Simulation summary

crystal  symmetry  functional  hole effective mass along the a axis [m₀]  m_h* (∥ c) [m₀]  hole effective mass along the b axis [m₀]
AgLaCaTeSe₂  Cmcm, orthorhombic  r2SCAN+rVV10  0.26  1.6  6.6